MoO2Cl2 on bare WC(0001) (W termination), molecular adsorption, coverage 1.14 nm⁻²; rev-vdW-DF2 (remark: partly dissociated, with a bond stretched by over 18%; at best metastable, as a reacted form is lower in r2SCAN+rVV10); d_min(Mo_ads-W_surf) 2.71 angstrom